ωB97M-V//ωB97X-D3(BJ) gives the gas-phase dissociative ionization e⁻ + Si(OH)(OtBu)3 → Si(OH)(OtBu)2 + OtBu⁺ (rearranged) + 2 e⁻ (remark: not checked against measurements) a thermochemical onset at 0 K of 11.36 eV.

HSE06 on r2SCAN geometries gives tetragonal SnO2 (P42/mnm) with 4.17% of the Sn atoms replaced by Nb (1.1×10²¹ cm⁻³) (periodic dopants in the neutral charge state, lattice vectors of the r2SCAN-relaxed undoped host, spin-orbit effects omitted) (remark: not checked against measurements; one dopant per cell can't show mixed charge states) a number of free carriers per dopant atom in the host bands of 0.00.

a collision-limit estimate on r2SCAN-D4//PBE0-D3(BJ) predicts that the gas-phase reaction Sn(CF3)4 → Sn(CF3)3 + CF3 (remark: not checked against measurements) has a log10 of an upper bound on the high-pressure rate constant in s⁻¹ at 200 °C of -5.0, a log10 of an upper bound on the high-pressure rate constant in s⁻¹ at 300 °C of -0.6 and a log10 of an upper bound on the high-pressure rate constant in s⁻¹ at 400 °C of 2.5.

r2SCAN+rVV10 predicts that a polar orthorhombic Hf0.5Zr0.5O2(001) thin film (space group Pca2_1) with copper (001) top and bottom electrodes shorted together (8 cation planes thick, ordered alloy, fcc Cu strained to fit the film, abrupt single-domain model, polarization counted from cubic fluorite, at the interface that the polarization points away from) (remark: not checked against measurements) has a number of contacts from film O to electrode Cu, normalized by interface area of 15.1 per nm², a min. contact length (film O to electrode Cu) of 1.97 angstrom, an average O–Cu contact length (O in the film, Cu in the electrode) of 1.98 angstrom, a number of contacts from film Zr to electrode Cu, normalized by interface area of 7.6 per nm², a min. contact length (film Zr to electrode Cu) of 3.04 angstrom and an average Zr–Cu contact length (Zr in the film, Cu in the electrode) of 3.05 angstrom.

B3LYP-D4/C-PCM predicts that the aqueous cleavage of the Si-O bond of Si(OH)3-OH by HF2⁻ with NH4⁺ (associative reaction path, 1 M etchant as a preformed complex, 3 added explicit waters) (remark: this method missed its lab check) has a Gibbs energy change at 25 °C on going from the structure at the foot of the ωB97M-V barrier to the one at its top of 47.1 kJ mol⁻¹.

HSE06 on r2SCAN geometries predicts that an O atom (neighbours In at 2.14 Å (which has 6 O), In at 2.19 Å (6 O), In at 2.21 Å (6 O), In at 2.35 Å (5 O); 3.03 Å from the defect) at interstitial H (charge -1; as H on metal; nearest metals In at 1.7 Å, In at 2.1 Å, In at 3.1 Å, In at 3.5 Å and Ga at 4.0 Å) in amorphous InGaZnO_x (In/Ga/Zn molar ratio 3/1/1) (remark: such values missed their lab check; a learned potential made the glass; usually not the lowest form at this charge; includes a lasting rearrangement of the glass) has a C_Q (e²qQ/h) of ¹⁷O of 2.49 MHz and an EFG tensor asymmetry of 0.64.

RPBE//rev-vdW-DF2 predicts that MoO2Br* → MoO2* + Br* on Mo(111) (remark: this method puts whole depositions too far uphill) has a reaction energy relative to isolated adsorbed species, without coadsorbate interactions of -0.15 eV.

HSE06 on r2SCAN geometries gives crystalline InAs (F-43m) containing 6.25 Zn_In impurities per hundred In sites (1.1×10²¹ cm⁻³) (neutral dopants in a periodic supercell, lattice constants fixed at the undoped r2SCAN+rVV10 values, without SOC) (remark: not checked against measurements) a depth of the Fermi level below the VBM of 0.291 eV and an energy difference between the conduction band edge and the Fermi level (Ec − EF) of 0.659 eV.

r2SCAN+rVV10//rev-vdW-DF2 predicts that the reaction Ni(iPr-dad)2(g) + 2 SiH3N(CH3)2(g) → NiSi2(s) + 4 CH3C(CH2)NH2(g) + 2 CH3NCH2(g) + 2 C2H4(g) + 2 H2(g) (iPr-dad: 1,4-diisopropyl-1,4-diazabutadiene) (remark: this method missed its lab check, putting depositions too far uphill) has an E_elec(products) − E_elec(reactants) of 3.77 eV, a free energy change of the reaction at 200 °C, 1 bar of each gas of -2.04 eV, a free energy change of the reaction at 300 °C, 1 bar of each gas of -3.17 eV and a free energy change of the reaction at 400 °C, 1 bar of each gas of -4.29 eV.

PBEsol on r2SCAN+rVV10 geometries predicts that wurtzite GaN with a proton bonded to N at its 180° (10-10) domain wall (zigzag inversion domain boundary (IDB*), charge state q = +1, one defect per 99 Å² of wall) (remark: not checked against measurements; uncorrected for its images' field, which can attract the wall) has a defect–domain-wall binding energy (positive = attractive) of 0.546 eV and a magnitude of ΔE between the domains on either side of the wall of 0.000 eV.

HSE06//r2SCAN+rVV10 predicts that the removal of one surface atom as CF4(g) on 4H-SiC(0001), with one H on each top Si atom, after adsorbing 4.1 HF per nm² (0.98 nm² cell) (remark: not checked against measurements; a rebuilt layer, which a real surface needn't reach; an upper bound; on the hexagonally stacked one of this polytype's two terraces) has a removal energy of the most easily removed site found, with surface species providing any ligands of 10.30 eV.

rev-vdW-DF2//r2SCAN+rVV10 gives the reaction Ru(chd)(CO)3 → Ru(chd)(CO)2* + CO (Ru(chd)(CO)3 = tricarbonyl(1,3-cyclohexadiene)ruthenium) at a full inhibitor layer of trimethoxy(propyl)silane (bound by Si(nPr)(OMe)3 + H* → SiC5H13O2* + CH4O; 2.8 per nm²) on a-SiO2 with a surface OH coverage of 4.1 per nm² (surface cell area 1.45 nm²) (remark: not checked against measurements; from a constrained structure, not a true saddle; one patch of a glass that a learned potential made; the slab has a lower form) a transition-state energy relative to the separated reactants of 3.88 eV, a ΔE‡ (from the adsorbed state) of 4.41 eV and a ΔE‡ shift of the TS level by the inhibitor (inhibited − uninhibited, best site on each) of 2.89 eV.